Computed values

r²SCAN gives AlMg2Rh5Si2 (P4/mbm, tetragonal) a reflectance at 450 nm of 43 %, a reflectance at 550 nm of 50 %, a reflectance at 633 nm of 53 % and a reflectance at 650 nm of 54 %.
r²SCAN gives Ag3Mg5 (I4/mcm, tetragonal) a reflectance at 450 nm of 84 %, a reflectance at 550 nm of 85 %, a reflectance at 633 nm of 84 % and a reflectance at 650 nm of 84 %.
r²SCAN predicts that Ti5Sn3Se (P63/mcm) has a reflectance at 450 nm of 45 %, a reflectance at 550 nm of 45 %, a reflectance at 633 nm of 49 % and a reflectance at 650 nm of 51 %.
r²SCAN predicts that Au2Mg2Zn (P4/mbm, tetragonal) has a reflectance at 450 nm of 78 %, a reflectance at 550 nm of 85 %, a reflectance at 633 nm of 89 % and a reflectance at 650 nm of 89 %.
r²SCAN gives AuBa2Ge3Pd4 (P-4m2, tetragonal) a reflectance at 450 nm of 34 %, a reflectance at 550 nm of 52 %, a reflectance at 633 nm of 58 % and a reflectance at 650 nm of 59 %.
r²SCAN gives BaBiKO6Po (P2_1/m, monoclinic) a reflectance at 450 nm of 12 %, a reflectance at 550 nm of 13 %, a reflectance at 633 nm of 11 % and a reflectance at 650 nm of 11 %.
r²SCAN gives YMg14Ni (Amm2) a reflectance at 450 nm of 81 %, a reflectance at 550 nm of 81 %, a reflectance at 633 nm of 82 % and a reflectance at 650 nm of 82 %.
r²SCAN gives Au2Bi3Pd4 (C2/m, monoclinic) a reflectance at 450 nm of 57 %, a reflectance at 550 nm of 60 %, a reflectance at 633 nm of 63 % and a reflectance at 650 nm of 64 %.
r²SCAN gives Cu4Zn5Zr (P4/mmm, tetragonal) a reflectance at 450 nm of 44 %, a reflectance at 550 nm of 54 %, a reflectance at 633 nm of 76 % and a reflectance at 650 nm of 79 %.
r²SCAN+rVV10 predicts that Hf2TaSe6 (C2/m) has a reflectance at 450 nm of 27 %, a reflectance at 550 nm of 43 %, a reflectance at 633 nm of 44 % and a reflectance at 650 nm of 43 %.
r²SCAN+rVV10 gives Bi4SnSr2 (I4/mmm, tetragonal) a reflectance at 450 nm of 65 %, a reflectance at 550 nm of 76 %, a reflectance at 633 nm of 79 % and a reflectance at 650 nm of 79 %.
r²SCAN predicts that Sc6Sn2Ge (P-62m) has a reflectance at 450 nm of 47 %, a reflectance at 550 nm of 47 %, a reflectance at 633 nm of 48 % and a reflectance at 650 nm of 49 %.